First-principles data

We ran HSEsol+SOC on PtCoGeSi [Pmn21] and found that its near-Fermi-level density of states (DOS, window half-width ≈ 0.2 eV) is 0.112 states/eV per atom.